Computed values

We ran GFN1-xTB (tight binding) on tetragonal ordered GaP0.25As0.5Sb0.25 (I-4) (-3% [110] uniaxial strain) and found that its energy relative to the unstrained structure is 6.046 meV per atom and its axial stress under uniaxial loading (tensile positive) is -2.688 GPa.
We ran DFT-r2SCAN on monoclinic In3AsS3 (Cm) (uniaxial [001] strain of +4.5%, laterally clamped) and found that its energy relative to the unstrained structure is 10.12 meV per atom and its axial stress under uniaxial loading (tensile positive) is 2.491 GPa.
We ran SCAN+rVV10 on rhombohedral ordered Sc0.5Al0.5N (R-3m) (-0.8% [11-20] uniaxial strain) and found that its energy relative to the unstrained structure is 0.902 meV per atom and its axial stress under uniaxial loading (tensile positive) is -3.469 GPa.
When monoclinic ordered Ga0.6Al0.4As0.6P0.4 (Cm) (under +1.5% shear between [001] and [010]) is calculated with GFN1-xTB (tight binding), the energy relative to the unstrained structure is 0.659 meV per atom and the stress in shear is 0.630 GPa.
When cubic BaY2O4 (Fd-3m) ((110)-plane biaxial strain: +2.25%, cell clamped out of plane) is calculated with DFT-PBEsol, the energy relative to the unstrained structure is 12.52 meV per atom and the avg. in-plane stress (+ = tension) is 5.219 GPa.
When tetragonal BaZrO3 (I4/mcm) (biaxially strained by +1.5% in the (001) plane) is calculated with DFT-PBEsol, the energy relative to the unstrained structure is 6.063 meV per atom and the avg. in-plane stress (+ = tension) is 4.388 GPa.
We ran PET-MAD-S 1.6 (machine-learned potential) on orthorhombic KLi2F3 (Immm) (biaxially strained by +0.8% in the (010) plane) and found that its energy relative to the unstrained structure is 0.365 meV per atom and its avg. in-plane stress (+ = tension) is 0.639 GPa.
When rhombohedral ZnAlPS (R3m) (biaxially strained by +1% in the (10-10) plane) is calculated with DFT-r2SCAN, the energy relative to the unstrained structure is 1.931 meV per atom and the avg. in-plane stress (+ = tension) is 1.590 GPa.
When orthorhombic ordered Sn0.25Si0.75 (Pmmn) (-3% [010] uniaxial strain) is calculated with PET-OMat-S (machine-learned potential), the energy relative to the unstrained structure is 8.494 meV per atom and the axial stress under uniaxial loading (tensile positive) is -3.780 GPa.
We ran MACE-MPA-0 (machine-learned potential) on cubic TiSiO4 (F-43m) (biaxially strained by +1.5% in the (001) plane) and found that its energy relative to the unstrained structure is 2.386 meV per atom and its avg. in-plane stress (+ = tension) is 1.224 GPa.
When tetragonal Pt3RhCu2Al6 (I4mm) (biaxially strained by +2% in the (001) plane) is calculated with DFT-r2SCAN (remark: doubtful), the energy relative to the unstrained structure is 6.516 meV per atom.
When Ba3Sr3As2PBr3 (Cm) (+3.6% biaxial strain in the (010) plane, other dimensions held) is calculated with DFT-PBEsol, the energy relative to the unstrained structure is 17.05 meV per atom and the avg. in-plane stress (+ = tension) is 2.040 GPa.
When NaCl-type SrO (under +3.6% shear between [001] and [110]) is calculated with PET-OMAD-S (machine-learned potential), the energy relative to the unstrained structure is 3.547 meV per atom and the stress in shear is 1.876 GPa.
We ran DFT-r2SCAN on tetragonal Cu3AgCl4 (I-42m) (biaxially strained by +0.8% in the (001) plane) and found that its energy relative to the unstrained structure is 0.166 meV per atom and its avg. in-plane stress (+ = tension) is 0.159 GPa.
We ran DFT-r2SCAN on α-SnS (Pnma) (-1.5% biaxial strain in the (001) plane) and found that its energy relative to the unstrained structure is 1.419 meV per atom and its avg. in-plane stress (+ = tension) is -0.603 GPa.
We ran rev-vdW-DF2 on cubic CdF2 (-0.75% [111] uniaxial strain) and found that its energy relative to the unstrained structure is 0.221 meV per atom and its axial stress under uniaxial loading (tensile positive) is -0.445 GPa.
When beta-Sn (I41/amd) (+1% uniaxial strain along [001], other dimensions held) is calculated with GFN1-xTB (tight binding), the energy relative to the unstrained structure is 1.889 meV per atom and the axial stress under uniaxial loading (tensile positive) is 2.894 GPa.
We ran DFT-r2SCAN on tetragonal Mg3BN3 (P4/mmm) (under +2.4% shear between [110] and [001]) and found that its energy relative to the unstrained structure is 0.548 meV per atom and its stress in shear is 0.709 GPa.
When rhombohedral ordered Zn0.5Hg0.5TiO3 (R3) (-1.2% [0001] uniaxial strain) is calculated with SCAN+rVV10, the energy relative to the unstrained structure is 0.934 meV per atom and the axial stress under uniaxial loading (tensile positive) is -2.151 GPa.
We ran MACE-MPA-0 (machine-learned potential) on Ba3SrNb2O9 (P-3m1) (+1% uniaxial strain along [11-20]) and found that its energy relative to the unstrained structure is 0.669 meV per atom and its axial stress under uniaxial loading (tensile positive) is 1.298 GPa.
When tetragonal Y2PdAg (P4/mmm) (biaxially strained by -1% in the (110) plane) is calculated with optPBE-vdW, the energy relative to the unstrained structure is 1.854 meV per atom and the avg. in-plane stress (+ = tension) is -1.181 GPa.
When SrHfO3 (Cmcm) (+1% biaxial strain in the (001) plane) is calculated with DFT-PBEsol, the energy relative to the unstrained structure is 2.515 meV per atom and the avg. in-plane stress (+ = tension) is 2.990 GPa.
We ran r2SCAN+D3(BJ) on B2S3 (Cmc21) (-0.5% uniaxial strain along [100]) and found that its energy relative to the unstrained structure is 0.202 meV per atom and its axial stress under uniaxial loading (tensile positive) is -0.925 GPa.
When monoclinic Rb2CaThO4 (P2/m) ((010)-plane biaxial strain: +3.6%, cell clamped out of plane) is calculated with PET-OMat-S (machine-learned potential), the energy relative to the unstrained structure is 20.05 meV per atom and the avg. in-plane stress (+ = tension) is 4.328 GPa.
When monoclinic ZrS3 (P21/m) (+0.75% [100] uniaxial strain) is calculated with GFN1-xTB (tight binding) (remark: doubtful: it relaxed to a cell whose proportions differ from the given one's by over 8%), the energy relative to the unstrained structure is 0.317 meV per atom and the axial stress under uniaxial loading (tensile positive) is 0.699 GPa.
When orthorhombic ordered Ga0.75Al0.25As0.5Sb0.5 (Pmm2) (biaxially strained by -0.8% in the (100) plane) is calculated with DFT-r2SCAN, the energy relative to the unstrained structure is 1.417 meV per atom and the avg. in-plane stress (+ = tension) is -1.109 GPa.
When Ga3AlPAs3 (Pmm2) (+1% biaxial strain in the (001) plane) is calculated with r2SCAN+D4, the energy relative to the unstrained structure is 1.754 meV per atom and the avg. in-plane stress (+ = tension) is 1.266 GPa.
We ran DFT (LDA) on monoclinic ordered SnPbSTe0.5Se0.5 (Pm) (-1.2% [100] uniaxial strain) and found that its energy relative to the unstrained structure is 0.361 meV per atom and its axial stress under uniaxial loading (tensile positive) is -0.355 GPa.
We ran DFT-r2SCAN on monoclinic ordered Sc0.5In0.25Al0.25N (Pm) (+2% [010] uniaxial strain) and found that its energy relative to the unstrained structure is 2.485 meV per atom and its axial stress under uniaxial loading (tensile positive) is 2.863 GPa.
When zinc-blende AlAs (biaxially strained by -1.5% in the (001) plane) is calculated with DFT (LDA), the energy relative to the unstrained structure is 3.678 meV per atom and the avg. in-plane stress (+ = tension) is -1.766 GPa.
We ran DFT-PBEsol on rutile SnO2 (P42/mnm) (biaxially strained by +1.5% in the (100) plane) and found that its energy relative to the unstrained structure is 4.167 meV per atom and its avg. in-plane stress (+ = tension) is 3.779 GPa.
We ran PET-OMat-S+D3(BJ) (machine-learned potential) on Ga3AlAs3Sb (R3m) (+2.4% shear strain between [0001] and [1-100]) and found that its energy relative to the unstrained structure is 1.393 meV per atom and its stress in shear is 0.771 GPa.